beta-silicon nitride, Ta_i defect, charge +2, spin 3/2, about S6 symmetry, nucleus: Ta with 6 N at 2.37 Å, part of the defect and with the most spin
functional: HSE06 hybrid DFT
remark: transition-metal guests' couplings missed their lab check; much of the isotropic part may be the PAW potential's error; the PAW potential made test molecules' isotropic parts too large; the orbital term is left out, and may be large; the isotropic part lacks core polarization; in a test radical the isotropic part was over 25% off the all-electron value
isotropic hyperfine coupling constant of ¹⁸¹Ta: 225 MHz